Calculated properties

Within PBEsol, the band of the Si-H stretch of SiH bonded to three Si (2 modes per cell) beside the reacting site before the step SiHCl3(g) → SiHCl2* + Cl* (at two neighbouring top atoms (bare Si and bare Si)) on H/Si(111) (H-capped everywhere but the reacting site) (computational cell 1.2 nm² in area) is found to have an ω_harm (intensity-weighted mean) of 2090 cm^-1. Within PBEsol, the band of the O-H stretch of hydrogen-bonded OH bonded to Si (the 3rd highest in wavenumber of 3 such; one mode per cell) at the reacting site before the step O-H* + (O)2Hf(NEtMe)2* → (O)3Hf(NEtMe)* + HNEtMe (earlier: Hf(NEtMe)4 binds at O-H and loses NEtMe as HNEtMe, then the grafted group loses NEtMe as HNEtMe to another O-H) on a-SiO2 (4.1 OH/nm²) (computational cell 1.5 nm² in area) (remark: such values missed their lab check in r2SCAN+rVV10; one small patch, and a learned potential made the glass) is found to have a harmonic wavenumber of 3142 cm^-1.